DFT results

DFT (r2SCAN) run on AlGeAs (R3m) finished: κL along a at 300 K (BTE, r2SCAN) = 53.39 W/mK, κph(300 K) parallel to b from the Peierls–Boltzmann equation at the r²SCAN level = 53.39 W/mK, lattice thermal conductivity κL in the c direction at 300 K from the phonon BTE with the r2SCAN functional = 32.42 W/mK, mean free path above which phonons carry half of the heat at 300 K (Boltzmann transport, r²SCAN) = 212.3 nm, direction-averaged phonon thermal conductivity of the isotopically pure crystal at 300 K from the Boltzmann transport equation with r2SCAN = 49.64 W/mK, 4-phonon to total scattering rate ratio for heat-carrying modes (phonon BTE, r2SCAN, 300 K) = 10.2 %
r2SCAN, with independent particles run on La₂Au (Pnma) finished: extinction coefficient κ of the film at a wavelength of 248 nm = 1.63, film refractive index at 248 nm = 1.65
DFT (r2SCAN) run on CaLa₄N₄ (I4/m) finished: root-mean-square Fermi speed ⟨v_F²⟩^(1/2) = 4.35 10⁵ m/s, ωp,a = 2.25 eV, plasma frequency along the b axis = 2.25 eV, c-axis plasma frequency = 3.01 eV
r2SCAN+rVV10 run on WTeSe (P-3m1) finished: κL along a at 300 K (BTE, r2SCAN) = 32.11 W/mK, κph(300 K) parallel to b from the Peierls–Boltzmann equation at the r²SCAN level = 32.11 W/mK, lattice thermal conductivity κL in the c direction at 300 K from the phonon BTE with the r2SCAN functional = 1.05 W/mK, mean free path above which phonons carry half of the heat at 300 K (Boltzmann transport, r²SCAN) = 119.6 nm, direction-averaged phonon thermal conductivity of the isotopically pure crystal at 300 K from the Boltzmann transport equation with r2SCAN = 22.60 W/mK, 4-phonon to total scattering rate ratio for heat-carrying modes (phonon BTE, r2SCAN, 300 K) = 2.6 %